{"formula": "amorphous GaZnO_x (Ga/Zn = 1/2)", "case": "Ga atom (bonded to 4 O; 3.94 Å from the defect) at interstitial H (charge +1; as a hydroxyl; nearest metals Zn at 2.3 Å, Zn at 2.4 Å, Ga at 2.5 Å, Zn at 2.5 Å and Zn at 2.5 Å)", "xc": "HSE06 on r2SCAN geometries", "remark": "such values missed their lab check; a learned potential made the glass; the sign means little, as η is near 1", "nuclear quadrupole coupling constant C_Q of ⁷¹Ga [MHz]": -7.8}
{"formula": "amorphous mixed oxide of indium, gallium and zinc in the atomic proportions 1:3:2", "case": "Ga atom (neighbours O at 1.78, 1.82, 1.87 and 1.95 Å; nearest metal Ga at 2.75 Å; 2.37 Å from the defect) at an O vacancy (charge +2; the missing O was bonded to 1 In and 2 Ga; nearest metals Ga at 2.4 Å, In at 2.5 Å, Ga at 2.5 Å, Zn at 2.9 Å and Zn at 3.3 Å)", "xc": "DFT (r2SCAN)", "remark": "such values missed their lab check; a learned potential made the glass", "nuclear quadrupole coupling constant C_Q of ⁷¹Ga [MHz]": 29.2, "asymmetry η_Q of the quadrupole coupling tensor": 0.81}
{"formula": "amorphous mixed oxide of indium, gallium and zinc in the atomic proportions 1:4:1", "case": "Ga atom (bonded to 4 O; 2.41 Å from the defect) at interstitial H (charge -1; as a hydroxyl; nearest metals Ga at 2.4 Å, In at 2.4 Å, Ga at 2.5 Å, Zn at 2.6 Å and Ga at 2.7 Å)", "xc": "LAK on r2SCAN geometries", "remark": "such values missed their lab check; a learned potential made the glass; metals trap two of the electrons, and in HSE06 such forms are almost never as stable as charge +1", "nuclear quadrupole coupling constant C_Q of ⁷¹Ga [MHz]": -16.0}
{"formula": "amorphous mixed oxide of indium, gallium and zinc in the atomic proportions 2:1:3", "case": "Ga atom (bonded to 4 O; 3.69 Å from the defect) at an O vacancy holding two H (charge 0; as two H on metals; the missing O was bonded to 2 In and 2 Zn; nearest metals In at 2.2 Å, In at 2.2 Å, Zn at 2.4 Å, Zn at 3.1 Å and Zn at 3.1 Å)", "xc": "HSE06 on r2SCAN geometries", "remark": "such values missed their lab check; a learned potential made the glass", "nuclear quadrupole coupling constant C_Q of ⁷¹Ga [MHz]": 8.4}
{"formula": "amorphous InGaO_x (In/Ga = 2/1)", "case": "Ga atom (bonded to 5 O; 2.41 Å from the defect) at interstitial H (charge +1; as a hydroxyl; nearest metals Ga at 2.4 Å, Ga at 2.4 Å, Ga at 2.4 Å, In at 2.8 Å and In at 2.9 Å)", "xc": "HSE06 on r2SCAN geometries", "remark": "such values missed their lab check; a learned potential made the glass; the sign means little, as η is near 1", "nuclear quadrupole coupling constant C_Q of ⁷¹Ga [MHz]": -11.3}
{"formula": "amorphous InGaO_x (In/Ga = 1/2)", "case": "Ga atom (bonded to 5 O; 3.43 Å from the defect) at an O vacancy holding two H (charge 0; as two H on metals; the missing O was bonded to 1 In and 2 Ga; nearest metals Ga at 2.0 Å, Ga at 2.2 Å, In at 2.3 Å, Ga at 2.8 Å and Ga at 3.5 Å)", "xc": "HSE06 on r2SCAN geometries", "remark": "such values missed their lab check; a learned potential made the glass; the sign means little, as η is near 1", "nuclear quadrupole coupling constant C_Q of ⁷¹Ga [MHz]": -23.2}
{"formula": "amorphous InGaO_x (In/Ga = 1/5)", "case": "Ga atom (bonded to 5 O at 1.89 to 2.01 Å), defect-free quenched configuration #3", "xc": "HSE06 on r2SCAN geometries", "remark": "such values missed their lab check; a learned potential made the glass", "nuclear quadrupole coupling constant C_Q of ⁷¹Ga [MHz]": 17.8}
{"formula": "amorphous InGaO_x (In/Ga = 3/1)", "case": "Ga atom (bonded to 5 O; to 6 O without the defect; 3.49 Å from the defect) at interstitial H (charge -1; as a hydroxyl; nearest metals In at 2.4 Å, In at 2.6 Å, In at 2.8 Å, In at 2.8 Å and In at 3.5 Å)", "xc": "DFT (r2SCAN)", "remark": "such values missed their lab check; a learned potential made the glass; it may ionize in a larger cell; metals trap two of the electrons, and in HSE06 such forms are almost never as stable as charge +1; includes a lasting rearrangement of the glass", "nuclear quadrupole coupling constant C_Q of ⁷¹Ga [MHz]": -21.3, "asymmetry η_Q of the quadrupole coupling tensor": 0.40}
{"formula": "amorphous mixed oxide of indium, gallium and zinc in the atomic proportions 3:2:1", "case": "Ga atom (bonded to 4 O; 3.36 Å from the defect) at interstitial H (charge -1; as H on metal; nearest metals Ga at 1.5 Å, In at 2.3 Å, Ga at 3.4 Å, Ga at 3.7 Å and Zn at 3.8 Å)", "xc": "HSE06 on r2SCAN geometries", "remark": "such values missed their lab check; a learned potential made the glass; usually not the lowest form at this charge; includes a lasting rearrangement of the glass; the sign means little, as η is near 1", "nuclear quadrupole coupling constant C_Q of ⁷¹Ga [MHz]": 23.3}
{"formula": "amorphous GaZnO_x (Ga/Zn = 2/1)", "case": "Ga atom (bonded to 4 O at 1.83 to 1.87 Å) (the highest in coupling of 3 such), defect-free quenched configuration #4", "xc": "DFT (r2SCAN)", "remark": "such values missed their lab check; a learned potential made the glass", "nuclear quadrupole coupling constant C_Q of ⁷¹Ga [MHz]": 14.6, "asymmetry η_Q of the quadrupole coupling tensor": 0.38}
{"formula": "amorphous In-Ga-Zn oxide (In:Ga:Zn = 1:2:1)", "case": "Ga atom (bonded to 4 O; 3.50 Å from the defect) at an O vacancy holding one H (charge -1; as H on metal; the missing O was bonded to 1 In and 2 Ga; nearest metals Ga at 1.7 Å, Ga at 2.1 Å, Ga at 2.5 Å, In at 3.2 Å and In at 3.4 Å)", "xc": "LAK on r2SCAN geometries", "remark": "such values missed their lab check; a learned potential made the glass; metals trap two of the electrons, and in HSE06 such forms are almost never as stable as charge +1; includes a lasting rearrangement of the glass", "nuclear quadrupole coupling constant C_Q of ⁷¹Ga [MHz]": 16.8}
{"formula": "amorphous In-Ga-Zn oxide (In:Ga:Zn = 2:3:1)", "case": "Ga atom (bonded to 4 O; to 5 O without the defect; 3.87 Å from the defect) at an O vacancy (charge 0; the missing O was bonded to 2 In and 2 Ga; nearest metals In at 1.9 Å, Ga at 1.9 Å, Ga at 2.4 Å, In at 2.4 Å and In at 3.6 Å)", "xc": "DFT (r2SCAN)", "remark": "such values missed their lab check; a learned potential made the glass", "nuclear quadrupole coupling constant C_Q of ⁷¹Ga [MHz]": 28.6, "asymmetry η_Q of the quadrupole coupling tensor": 0.35}
{"formula": "amorphous Ga-Zn oxide (Ga:Zn = 5:1)", "case": "Ga atom (bonded to 4 O; to 5 O without the defect; 2.41 Å from the defect) at an O vacancy (charge +2; the missing O was bonded to 3 Ga; nearest metals Ga at 2.2 Å, Ga at 2.4 Å, Ga at 2.5 Å, Ga at 2.5 Å and Ga at 2.8 Å)", "xc": "HSE06 on r2SCAN geometries", "remark": "such values missed their lab check; a learned potential made the glass; includes a lasting rearrangement of the glass", "nuclear quadrupole coupling constant C_Q of ⁷¹Ga [MHz]": 12.8}
{"formula": "amorphous GaZnO_x (Ga/Zn = 1/1)", "case": "Ga atom (bonded to 4 O; 3.99 Å from the defect) at interstitial H (charge +1; as a hydroxyl; nearest metals Ga at 2.4 Å, Zn at 2.6 Å, Zn at 2.6 Å, Ga at 2.6 Å and Zn at 2.7 Å)", "xc": "DFT (r2SCAN)", "remark": "such values missed their lab check; a learned potential made the glass", "nuclear quadrupole coupling constant C_Q of ⁷¹Ga [MHz]": 22.7, "asymmetry η_Q of the quadrupole coupling tensor": 0.36}
{"formula": "amorphous-phase Ga2O3", "case": "Ga atom (bonded to 5 O; 3.57 Å from the defect) at interstitial H (charge -1; as H on metal; nearest metals Ga at 1.6 Å, Ga at 2.0 Å, Ga at 3.1 Å, Ga at 3.6 Å and Ga at 3.6 Å)", "xc": "DFT (r2SCAN)", "remark": "such values missed their lab check; a learned potential made the glass; usually not the lowest form at this charge", "nuclear quadrupole coupling constant C_Q of ⁷¹Ga [MHz]": 9.2, "asymmetry η_Q of the quadrupole coupling tensor": 0.45}
{"formula": "amorphous mixed oxide of indium, gallium and zinc in the atomic proportions 10:1:1", "case": "Ga atom (bonded to 4 O; 1.97 Å from the defect) at an O vacancy (charge +2; the missing O was bonded to 3 In and 1 Ga; nearest metals Ga at 2.0 Å, In at 2.3 Å, In at 2.4 Å, In at 2.9 Å and In at 3.5 Å)", "xc": "LAK on r2SCAN geometries", "remark": "such values missed their lab check; a learned potential made the glass; includes a lasting rearrangement of the glass; the sign means little, as η is near 1", "nuclear quadrupole coupling constant C_Q of ⁷¹Ga [MHz]": -14.6}
{"formula": "amorphous GaZnO_x (Ga/Zn = 1/5)", "case": "Ga atom (with a share of the trapped electrons; neighbours O at 1.83, 1.88 and 1.97 Å; nearest metal Ga at 2.42 Å; 1.53 Å from the defect) at an O vacancy (charge 0; the missing O was bonded to 2 Ga and 1 Zn; nearest metals Ga at 1.3 Å, Ga at 1.5 Å, Zn at 2.6 Å, Zn at 3.1 Å and Zn at 3.1 Å)", "xc": "DFT (r2SCAN)", "remark": "such values missed their lab check; a learned potential made the glass", "nuclear quadrupole coupling constant C_Q of ⁷¹Ga [MHz]": -22.0, "asymmetry η_Q of the quadrupole coupling tensor": 0.81}
{"formula": "amorphous mixed oxide of indium, gallium and zinc in the atomic proportions 1:1:2", "case": "Ga atom (bonded to 4 O; 3.18 Å from the defect) at interstitial H (charge +1; as a hydroxyl; nearest metals Zn at 2.3 Å, Zn at 2.4 Å, Ga at 2.8 Å, Zn at 3.1 Å and Ga at 3.2 Å)", "xc": "HSE06 on r2SCAN geometries", "remark": "such values missed their lab check; a learned potential made the glass", "nuclear quadrupole coupling constant C_Q of ⁷¹Ga [MHz]": 20.9}
{"formula": "amorphous In-Ga-Zn oxide (In:Ga:Zn = 2:1:2)", "case": "Ga atom (with a share of the trapped electrons; neighbours O at 1.92, 1.94 and 2.01 Å; nearest metal Zn at 2.49 Å; 1.58 Å from the defect) at an O vacancy (charge 0; the missing O was bonded to 2 In, 1 Ga and 1 Zn; nearest metals Zn at 1.5 Å, Ga at 1.6 Å, In at 2.7 Å, In at 2.7 Å and Zn at 3.2 Å)", "xc": "HSE06 on r2SCAN geometries", "remark": "such values missed their lab check; a learned potential made the glass", "nuclear quadrupole coupling constant C_Q of ⁷¹Ga [MHz]": -15.7, "asymmetry η_Q of the quadrupole coupling tensor": 0.58}
{"formula": "amorphous mixed oxide of indium, gallium and zinc in the atomic proportions 3:1:2", "case": "Ga atom (bonded to 4 O; 3.31 Å from the defect) at an O vacancy holding one H (charge -1; as H on metal; the missing O was bonded to 1 In and 2 Zn; nearest metals Zn at 1.8 Å, In at 1.9 Å, Zn at 1.9 Å, In at 3.1 Å and Ga at 3.5 Å)", "xc": "DFT (r2SCAN)", "remark": "such values missed their lab check; a learned potential made the glass; it may ionize in a larger cell; metals trap two of the electrons, and in HSE06 such forms are almost never as stable as charge +1", "nuclear quadrupole coupling constant C_Q of ⁷¹Ga [MHz]": 19.0, "asymmetry η_Q of the quadrupole coupling tensor": 0.18}
{"formula": "amorphous mixed oxide of indium, gallium and zinc in the atomic proportions 1:1:4", "case": "Ga atom (bonded to 5 O; 3.70 Å from the defect) at interstitial H (charge -1; as H on metal; nearest metals Zn at 1.8 Å, Ga at 1.8 Å, Zn at 2.2 Å, Zn at 2.5 Å and Zn at 2.7 Å)", "xc": "DFT (r2SCAN)", "remark": "such values missed their lab check; a learned potential made the glass; usually not the lowest form at this charge", "nuclear quadrupole coupling constant C_Q of ⁷¹Ga [MHz]": -10.2, "asymmetry η_Q of the quadrupole coupling tensor": 0.17}
{"formula": "amorphous mixed oxide of indium, gallium and zinc in the atomic proportions 1:3:6", "case": "Ga atom (bonded to 4 O; 3.50 Å from the defect) at an O vacancy (charge +2; the missing O was bonded to 1 Ga and 3 Zn; nearest metals Zn at 2.0 Å, Zn at 2.1 Å, Zn at 2.1 Å, Ga at 2.5 Å and Zn at 3.2 Å)", "xc": "LAK on r2SCAN geometries", "remark": "such values missed their lab check; a learned potential made the glass", "nuclear quadrupole coupling constant C_Q of ⁷¹Ga [MHz]": 13.3}